Formula & Space group & Case & expt. & Functional & Remark & Result \\
\hline
BaCaRuO4 & I4mm & - & - & MACE-MPA-0 (machine-learned potential) & - & lowest q = 0 optical phonon frequency ν$_{opt}$ (minus sign if imaginary) -74.39 cm⁻¹ \\
Hf$_6$C$_5$ & #12 & - & - & PET-OMat-S (machine-learned potential) & - & lowest q = 0 optical phonon frequency ν$_{opt}$ (minus sign if imaginary) 135.0 cm⁻¹ \\
γ-CuBr & F-43m & -1% biaxial strain in the (111) plane & - & PET-MAD-S 1.6 (machine-learned potential) & - & lowest q = 0 optical phonon frequency ν$_{opt}$ (minus sign if imaginary) 139.5 cm⁻¹ \\
K2PtC2 & P-3m1 & +3% uniaxial strain along [11-20], other dimensions held & - & PBE & - & lowest q = 0 optical phonon frequency ν$_{opt}$ (minus sign if imaginary) 48.63 cm⁻¹ \\
NaLi2Bi3S6 & C2/m & +3% biaxial strain in the (010) plane, other dimensions held & - & r2SCAN & - & lowest q = 0 optical phonon frequency ν$_{opt}$ (minus sign if imaginary) -100.1 cm⁻¹; average ε$_∞$ 8.002; long-wavelength index of refraction (isotropic average) 2.829 \\
AlCuPt & #156 & at p = 9 GPa & - & MACE-MPA-0 (machine-learned potential) & - & lowest q = 0 optical phonon frequency ν$_{opt}$ (minus sign if imaginary) 94.89 cm⁻¹ \\
MgHgS2 & P-4m2 & -1.2% biaxial strain in the (001) plane & - & PBEsol & - & lowest q = 0 optical phonon frequency ν$_{opt}$ (minus sign if imaginary) 49.98 cm⁻¹ \\
Cu$_4$RbTe$_3$ & #123 & - & - & PET-MAD-S 1.6 (machine-learned potential) & - & lowest q = 0 optical phonon frequency ν$_{opt}$ (minus sign if imaginary) -28.89 cm⁻¹ \\
BaPd2P2 & I4/mmm & started as I4/mmm & - & rev-vdW-DF2 & - & lowest q = 0 optical phonon frequency ν$_{opt}$ (minus sign if imaginary) 41.58 cm⁻¹ \\
Zn$_2$SeS & #156 & uniaxial strain ε = +1% along [11-20] & - & PBEsol & - & lowest q = 0 optical phonon frequency ν$_{opt}$ (minus sign if imaginary) 44.78 cm⁻¹; average ε$_∞$ 6.639; long-wavelength index of refraction (isotropic average) 2.577 \\
KNaSbNbO$_6$ & #216 & (110) in-plane biaxial strain of +3% & - & PBE & - & lowest q = 0 optical phonon frequency ν$_{opt}$ (minus sign if imaginary) 37.26 cm⁻¹; average ε$_∞$ 4.973; long-wavelength index of refraction (isotropic average) 2.230 \\
monoclinic NaOH & P21/m & - & - & PBE & doubtful & lowest q = 0 optical phonon frequency ν$_{opt}$ (minus sign if imaginary) -188.8 cm⁻¹ \\
AlGa$_2$As$_2$P & #119 & - & - & PBE & - & lowest q = 0 optical phonon frequency ν$_{opt}$ (minus sign if imaginary) 79.91 cm⁻¹ \\
indium(II) telluride (InTe) & - & two-dimensional (2D) nanosheet & - & PBE & - & lowest q = 0 optical phonon frequency ν$_{opt}$ (minus sign if imaginary) 25.71 cm⁻¹ \\
Nb$_2$LaKSe$_6$ & #123 & - & - & SevenNet-l3i5 (machine-learned potential) & - & lowest q = 0 optical phonon frequency ν$_{opt}$ (minus sign if imaginary) -77.96 cm⁻¹ \\
SnSSe & - & two-dimensional (2D) nanosheet & - & PBEsol & - & lowest q = 0 optical phonon frequency ν$_{opt}$ (minus sign if imaginary) 134.5 cm⁻¹ \\
NiTi & P21/m & -1.5% biaxial strain in the (010) plane & - & PBE & - & lowest q = 0 optical phonon frequency ν$_{opt}$ (minus sign if imaginary) 153.7 cm⁻¹ \\
TiZr2O6 & Immm & at 6 GPa & - & PBE & - & lowest q = 0 optical phonon frequency ν$_{opt}$ (minus sign if imaginary) -193.5 cm⁻¹ \\
GaTi$_2$ & #194 & at p = 7.5 GPa & - & PET-OMat-S (machine-learned potential) & - & lowest q = 0 optical phonon frequency ν$_{opt}$ (minus sign if imaginary) 85.62 cm⁻¹ \\
rutile tin(IV) oxide & #136 & - & - & PET-MAD-S 1.6 (machine-learned potential) & - & lowest q = 0 optical phonon frequency ν$_{opt}$ (minus sign if imaginary) 118.8 cm⁻¹ \\
ZnCd$_2$Te$_3$ & #44 & - & - & PBEsol & - & lowest q = 0 optical phonon frequency ν$_{opt}$ (minus sign if imaginary) 36.21 cm⁻¹ \\
Fe4Pt5Ni7 & P-4m2 & - & - & MACE-MPA-0 (machine-learned potential) & - & lowest q = 0 optical phonon frequency ν$_{opt}$ (minus sign if imaginary) 61.53 cm⁻¹ \\
PbCdH4 & #123 & - & - & PBE & - & lowest q = 0 optical phonon frequency ν$_{opt}$ (minus sign if imaginary) -495.5 cm⁻¹ \\
hexagonal lanthanum sesquioxide & - & - & electronic permittivity 4 (refractive index squared), refractive index 1.89 (at 2000 nm) & r2SCAN+D4 & - & lowest q = 0 optical phonon frequency ν$_{opt}$ (minus sign if imaginary) 103.6 cm⁻¹; average ε$_∞$ 4.462; long-wavelength index of refraction (isotropic average) 2.112; Δn (n$_e$ − n$_o$) -0.026 \\